Simulation summary

With r2SCAN, we obtain for an O atom (bonded to 1 In and 2 Ga; 3.61 Å from the defect) at interstitial H (charge -1; as a hydroxyl; nearest metals Ga at 2.4 Å, In at 2.8 Å, In at 2.8 Å, Ga at 2.9 Å and Zn at 2.9 Å) in amorphous InGaZnO₄ with a low mass density of 5.53 g cm⁻³ (remark: such values missed their lab check; a learned potential made the glass; it may ionize in a larger cell; metals trap two of the electrons, and in HSE06 such forms are almost never as stable as charge +1; includes a lasting rearrangement of the glass; the sign means little, as η is near 1) a ¹⁷O quadrupole coupling constant (C_Q) of -4.99 MHz and an EFG asymmetry parameter η of 0.97.